Task: estimate the ωB97M-V//r2SCAN+rVV10 result for the reaction O-H* + BCl3 → O-BCl2* + HCl (first ligand exchange) on hydroxylated α-Al2O3(0001), with 15.3 bridging OH per nm² (1.37 nm² cell) (remark: r2SCAN+rVV10 missed its lab check on barriers).
Answer: Ea (relative to the adsorbed state) 0.43 eV and ΔETS with reactants at infinite separation as reference -1.10 eV

Q: What does LAK with a full core hole on r2SCAN geometries give for an O atom (neighbours Ga at 1.95 Å (which has 5 O), Zn at 2.06 Å (4 O), In at 2.12 Å (5 O), In at 2.29 Å (5 O); 1.58 Å from the defect) at an O vacancy (charge +2; the missing O was bonded to 1 In, 1 Ga and 2 Zn; nearest metals Ga at 2.0 Å, Zn at 2.1 Å, Zn at 2.2 Å, In at 2.4 Å and Ga at 3.5 Å) in am-InGaZnO4 (spectral broadening 1 eV, measured ZnO peak used as the energy calibration standard) (remark: not checked against measurements; a learned potential made the glass)?
A: The oxygen K-edge photoabsorption cross section at peak 1 of 5 is 1.21 Mb, the maximum cross-section σ_max of O K-edge absorption peak 2 of 5 is 0.78 Mb, the σ_peak (O K-edge XAS, peak 3 of 5) is 0.63 Mb, the oxygen K-edge X-ray absorption cross section at peak 4 of 5 is 0.63 Mb and the oxygen K-edge X-ray absorption cross section at peak 5 of 5 is 0.42 Mb.

Q: What does RPBE//rev-vdW-DF2 give for the CH3F adsorbate on a Mo/Si-terminated (110) slab of tetragonal MoSi2 (remark: the same calculation in rev-vdW-DF2 missed its lab check)?
A: The adsorption energy ΔE_ads (exothermic negative) is 0.04 eV and the formation energy relative to CH4(g), HF(g) and H2(g) is 1.25 eV.

Q: What does DD-PBE0 on HSE06 geometries give for a Rh(Si) center in Si (charge 0, spin 1/2, about C3v symmetry, nucleus: Rh with 4 Si at 2.30 to 2.34 Å, part of the defect, 2.34 Å from the atom with the most spin) (remark: transition-metal guests' couplings missed their lab check; sensitive to the k-mesh; the orbital term is left out, and may be large)?
A: The isotropic ¹⁰³Rh hyperfine coupling a is -0.83 MHz and the axial ¹⁰³Rh hyperfine coupling b (A∥ = a + 2b) is -16.2 MHz.

Task: estimate the RPBE result for Pt_2 cluster on the bare WC(0001) surface with W as the outermost layer (lowest-energy structure found, unreacted with the surface) (remark: the same calculation in r2SCAN+rVV10 missed its lab check).
Answer: binding energy per atom relative to isolated adatoms (positive = bound) -0.03 eV, E_(N−1) + E1 − EN (adsorbed clusters and isolated adatom) -0.05 eV, formation energy per atom with respect to bulk metal -0.83 eV and binding energy per atom relative to free atoms (positive = bound) 5.66 eV

Task: estimate the ωB97M-V/C-PCM//B3LYP-D4 result for Si-Br hydrolysis of SiH(SiH3)2-Br by H2O (halogen-etched Si cluster model, aqueous) (model with 3 extra explicit waters, reacting associatively in pure water) (remark: this method missed its lab check; no saddle was found, so a constrained structure stands in for it).
Answer: ΔG‡(TS1) vs. separated reactants (Si–O formation, 25 °C) 26.8 kJ mol⁻¹

Q: What does r2SCAN give for an O atom (of a hydroxyl; neighbours Zn at 1.99 Å (which has 4 O), Zn at 2.04 Å (3 O), In at 2.40 Å (6 O); H at 0.995 Å; 1.0 Å from the defect) at interstitial H (charge -1; as a hydroxyl; nearest metals Zn at 2.4 Å, Zn at 2.4 Å, Zn at 2.5 Å, In at 2.8 Å and In at 2.9 Å) in amorphous indium gallium zinc oxide with an atomic ratio of In:Ga:Zn = 3:1:2 (remark: not checked against measurements; a learned potential made the glass; metals trap two of the electrons, and in HSE06 such forms are almost never as stable as charge +1; without the cell's charged background, about 0.2 eV higher per unit of positive charge; with the core hole its sign may differ)?
A: The initial-state ΔBE(O 1s) vs. the O mean in the defect-free film is 0.31 eV and the initial-state ΔBE(O 1s) vs. the same atom without the defect is -0.04 eV.

Q: What does r2SCAN give for an O atom (bonded to 1 In and 2 Ga; 3.85 Å from the defect) at interstitial H (charge -1; as H on metal; nearest metals Ga at 1.6 Å, Zn at 2.5 Å, Ga at 2.7 Å, In at 2.9 Å and In at 3.3 Å) in amorphous indium gallium zinc oxide with an atomic ratio of In:Ga:Zn = 1:4:1 (remark: not checked against measurements; a learned potential made the glass; usually not the lowest form at this charge; without the cell's charged background, about 0.2 eV higher per unit of positive charge; with the core hole its sign may differ)?
A: The initial-state ΔBE(O 1s) vs. the O mean in the defect-free film is 0.22 eV and the initial-state ΔBE(O 1s) vs. the same atom without the defect is 0.02 eV.

Q: What does DD-RSH-CAM give for a Ni(i) center in BN (F-43m) (remark: a lower state may be missing; less sure for a partly filled d or f shell; this method missed its lab check)?
A: The trap level Et − Ev (2-/0) is 5.91 eV and the trap depth Ec − Et (2-/0) is 0.63 eV.

Task: estimate the r2SCAN + transition-state theory result for hydrogen interstitial (H_i) in a-In-Ga-Zn-O with In:Ga:Zn = 2:1:3 (sample #3, 162 atoms) (remark: a learned potential made the glass; the activation energy is too high, to judge by measurements).
Answer: Arrhenius activation energy of the defect diffusivity (q = +1, 100–400 °C) 1.09 eV and lg(D0 / cm² s⁻¹), charge state +1, Arrhenius fit over 100–400 °C -1.1

Task: estimate the HSE06 on r2SCAN+rVV10 geometries result for cerium-doped HfO2, monoclinic P21/c polymorph, 12.5% cation-site doping (Hf28Ce4O64 SQS supercell, one configuration, matched to the polar phase's (111) plane at +2% biaxial strain, own lowest-energy orientation) (remark: not checked against measurements).
Answer: calculated band gap (counting any defect levels) 4.12 eV

Task: estimate the transition-state theory on HSE06-D3(BJ)//r2SCAN+rVV10 result for MoCl5 adsorbed on a full inhibitor layer of butanethiol (bound by BuSH + OH* → C4H9S* + H2O; 3.0 per nm²), less one molecule per cell, on hydroxylated ZrO2(-111) in the monoclinic phase, with 4.5 bridging OH/nm² (surface cell area 1.33 nm²) (remark: not checked against measurements; with estimated vibrations).
Answer: Arrhenius activation energy of molecular desorption at 400 °C 2.45 eV, log10(k_des/s⁻¹) for molecular desorption at 250 °C -5.9, log10(k_des/s⁻¹) for molecular desorption at 400 °C -0.6 and log10(k_des/s⁻¹) for molecular desorption at 550 °C 2.7

Q: What does HSE06 give for a Ga(As) center in CuAu-I ordered InGaAs2 (P-4m2) (μ_tot(q = 0) = 0 μB, μ_tot(q = -1) = 1 μB)?
A: The trap level Et − Ev (-/0) is 0.60 eV and the trap depth Ec − Et (-/0) is 0.03 eV.

Q: What does ωB97M-V//ωB97X-D3(BJ) give for the gas-phase dissociation SiMeEt⁻ → SiMe + C2H5⁻ (remark: not checked against measurements)?
A: The energy change on dissociation at 0 K is 3.66 eV.

Task: estimate the CCSD(T)//ωB97X-D3(BJ) result for the gas-phase dissociative electron attachment e⁻ + AlMe2(OSiH3) → AlMe(OSiH3) + CH3⁻ (remark: not checked against measurements).
Answer: thermochemical threshold at 0 K 3.48 eV

Q: What does PBE0-D3(BJ)//ωB97X-D3(BJ) give for the gas-phase dissociative electron attachment e⁻ + IMe → C5H7N2 (SMILES [CH2]n1[c-][n+](C)cc1) + H⁻ (parent molecule: 1,3-dimethylimidazol-2-ylidene) (remark: not checked against measurements)?
A: The thermochemical threshold at 0 K is 3.31 eV.

Task: estimate the TASK on r2SCAN geometries result for Ga-doped SiGe (F-43m, 2.2×10²⁰ cm⁻³, 0.926% of Ge sites substituted) (ordered alloy, neutral dopants in a periodic supercell, undoped r2SCAN lattice parameters, without SOC) (remark: not checked against measurements).
Answer: valence band maximum minus Fermi energy for the pristine crystal with an equal number of holes in the rigid-band picture 0.153 eV and N(EF) of the undoped host with rigid bands at the same hole concentration 2.2e+21 per eV per cm³

Q: What does transition-state theory on optB88-vdW//r2SCAN+rVV10 give for the reaction O-H* + Ru(EtCp)2 → O-Ru(EtCp)* + EtCpH (Ru(EtCp)2 = bis(ethylcyclopentadienyl)ruthenium) at a full inhibitor layer of acetic acid (bound by AcOH + OH* → C2H3O2* + H2O; 3.4 per nm²), less one molecule per cell, on OH-terminated amorphous SiO2 (4.1 OH nm⁻²) (1.45 nm² supercell, gas pressure 10 Pa) (remark: not checked against measurements; one patch of a glass that a learned potential made; the slab has a lower form; with estimated vibrations)?
A: The Arrhenius Ea of the reaction from the adsorbed state at 250 °C is 1.82 eV, the log10 k_fwd (k_fwd in s⁻¹, adsorbed reactant) at 250 °C is -6.4, the log kb (base 10, backward reaction, s⁻¹) at 250 °C is 5.6, the Arrhenius activation energy for desorption of the gaseous product at 250 °C is 1.27 eV, the base-10 logarithm of the product desorption rate constant in s⁻¹ at 250 °C is 5.5 and the log10 of the reaction probability per impingement at T = 250 °C is -16.2.

Q: What does r2SCAN+rVV10 give for polar orthorhombic (Pca21) HfO2 with Sr on 3.12% of the cation sites and compensating vacancies on 1.56% of the O sites ((001) film at -1% biaxial strain, one quasi-random Hf31SrO63 cell, uniform polarization reversal through the tetragonal structure) (remark: this method missed its lab check; the tetragonal structure is distorted; real films switch at far lower fields)?
A: The intrinsic Ec from the steepest slope of the path (forward) is 18.1 MV/cm and the Ec,int from the path's maximum slope, backward direction is 12.0 MV/cm.

Task: estimate the HSE06 on r2SCAN geometries result for an O atom (neighbours Ga at 1.81 Å (which has 4 O), Ga at 1.82 Å (3 O), Zn at 2.00 Å (5 O); 3.13 Å from the defect) at an O vacancy (charge +1; the missing O was bonded to 2 Ga and 1 Zn; nearest metals Ga at 1.9 Å, Zn at 2.2 Å, Ga at 2.9 Å, Ga at 3.0 Å and Ga at 3.6 Å) in amorphous Ga-Zn oxide (Ga:Zn = 1:1) (remark: not checked against measurements; a learned potential made the glass; this form is never the stable one in HSE06).
Answer: oxygen-17 isotropic hyperfine coupling (HFC) -37.0 MHz, ¹⁷O HFC tensor principal value of least magnitude -19.4 MHz, ¹⁷O hyperfine principal value (intermediate in magnitude) -19.9 MHz and largest-magnitude principal value of the ¹⁷O hyperfine tensor -71.8 MHz

Q: What does PBEsol give for a Σ67 (972) symmetric tilt grain boundary with a [-111] tilt axis in fcc aluminum (remark: not checked against measurements)?
A: The interfacial work of separation is 1.80 J m-2.

Task: estimate the r2SCAN result for LuSi (Cmcm) (remark: not checked against measurements).
Answer: (ħω_p,a)² 5.97 eV², bb component of the squared intraband plasma frequency, (ħω_p,bb)² 9.77 eV² and cc component of the squared intraband plasma frequency, (ħω_p,cc)² 38.7 eV²

Task: estimate the r2SCAN+rVV10 result for single Bi atom on free-standing monolayer 1H-WSe2 with a single W vacancy (as adsorbed, bottom-side approach).
Answer: Bader charge of Bi 0.87 e, Hirshfeld spin population of Bi, N↑ − N↓ 0.07 μ_B, net spin moment 3 μ_B and shortest Bi–Se interatomic distance 2.62 Å

Q: What does HSE06-D3//r2SCAN+rVV10 give for Zr(NMe2)4 adsorbed on Si0.5Ge0.5(100)-(2×1), with one H on each dimer atom (adsorbed as the whole molecule, 0.82 per square nanometre) (remark: not checked against measurements; one random arrangement of the alloy)?
A: The adsorbate binding energy Eb (more negative = stronger binding) is -0.84 eV.

Q: What does PBEsol on rescaled r2SCAN geometries give for a freestanding 0.79-nm-thick (101)-oriented thin film of Al3Ti (I4/mmm) (D022 structure, 9 atomic layers, both faces Al-terminated and cut 0.87 Å above the next Al layer) (remark: not checked against measurements)?
A: The energy per atom relative to the bulk crystal at 0 K (excess atoms referenced to Al metal) is 0.424 eV per atom and the nominal-area surface energy γ (0 K, excess atoms at the chemical potential of bulk Al metal) is 1.71 J m-2.

Q: What does HISS give for oxygen vacancy in amorphous indium–gallium oxide (In:Ga atomic ratio 1:5) (realization no. 6 of the 180-atom cell, electron chemical potential at the CBM, atomic reference ½O2) (remark: a learned potential made the glass; not checked against measurements; corrected for the glass's own relaxation)?
A: The E_f + Em (lowest formation energy, long-range migration barrier), q = +2 is 5.64 eV.

Q: What does r2SCAN ΔSCF on r2SCAN+rVV10 geometries give for a C atom (bonded to 2 C and O, and to N of the surface) of intact adsorbed acetylacetone (enol) on bare β-Si3N4(0001) (coverage 0.67 per nm²) (remark: not checked against measurements; the surface is metastable, as it has a lower form; at best metastable, as a reacted form is lower)?
A: The C 1s binding energy shift vs. gas-phase acetylacetone (reference C bonded to O and 2 C, bond lengths to non-H atoms 1.31, 1.38 and 1.49 Å) is 0.94 eV, the initial-state part of the C 1s shift (relative to C bonded to O and 2 C in gaseous Hacac, 1.31, 1.38 and 1.49 Å from its heavy neighbours) is 2.25 eV and the final-state (screening) part of the C 1s shift (relative to C bonded to O and 2 C in gaseous Hacac, 1.31, 1.38 and 1.49 Å from its heavy neighbours) is -1.31 eV.

Task: estimate the ωB97M-V//ωB97X-D3(BJ) result for gaseous (CH3)2NCHC(CH3)2OH (remark: not checked against measurements).
Answer: adiabatic IP 5.15 eV

Q: What does DD-PBE0 + transition-state theory with r2SCAN prefactors give for oxygen vacancy in amorphous In–Ga–Zn–O (In:Ga:Zn = 1:1:4) (sample #5, 156 atoms) (remark: a learned potential made the glass; not checked against measurements; the highest saddle's energy is only estimated; corrected for the glass's own relaxation)?
A: The log10 of the defect diffusion coefficient in cm²/s at 100 °C, with the Fermi level at the CBM and trapping at charge 0 is -27.1, the log10 of the defect diffusion coefficient in cm²/s at 200 °C, with the Fermi level at the CBM and trapping at charge 0 is -21.5, the log10 of the defect diffusion coefficient in cm²/s at 300 °C, with the Fermi level at the CBM and trapping at charge 0 is -17.9 and the log10 of the defect diffusion coefficient in cm²/s at 400 °C, with the Fermi level at the CBM and trapping at charge 0 is -15.2.

Task: estimate the RPBE result for ordinary Zn–O bond in the vicinity of the interface of amorphous HfO2 on amorphous InGaZn4O7 (0.2 Å into the amorphous HfO2 from interface 1, total charge 0, reaction: Zn-O + H2 → Zn-H + H-O) (remark: one path at one site in one model; an end point may not be fully relaxed; the reactants have a lower arrangement; not checked against measurements).
Answer: IS energy referenced to the separated reactants, neutral site and gas-phase H2 2.42 eV

Task: estimate the r2SCAN result for monoclinic (P21/c) HfO2 with Ca on 3.12% of the cation sites and compensating vacancies on 1.56% of the O sites (clamped to the polar phase's (001) plane at +1% biaxial strain, in its own lowest orientation, one quasi-random Hf31CaO63 cell) (remark: not checked against measurements).
Answer: film energy relative to the polar orthorhombic phase (Pca2_1) film -49.9 meV per formula unit

Task: estimate the ωB97M-V//ωB97X-D3(BJ) result for the gas-phase dissociative electron attachment e⁻ + HfEt(NMe2)3 → HfEt(NMe2)2 + NMe2⁻ (remark: not checked against measurements).
Answer: thermochemical threshold at 0 K 3.81 eV